First-principles data

Crystal, Symmetry, Functional, Remark, net spin moment [μB/atom]
HoPt2Si2, No. 129, r2SCAN, 4f moments left out, 0.00
AlMnZr, No. 38, r2SCAN, the magnetic order is undecided, 0.38